Task: estimate the HSE06 result for the Ga_C defect in 4H-silicon carbide (Wyckoff 2b site, 4-fold coordinated by Si, mean neighbour distance 1.88 Å).
Answer: closest gallium–silicon distance, charge state +2 2.26 Å, off-centre displacement of the Ga atom at charge +2 0.01 Å, closest gallium–silicon distance, charge state +1 2.17 Å, off-centre displacement of the Ga atom at charge +1 0.08 Å, closest gallium–silicon distance, charge state 0 2.15 Å and off-centre displacement of the Ga atom at charge 0 0.05 Å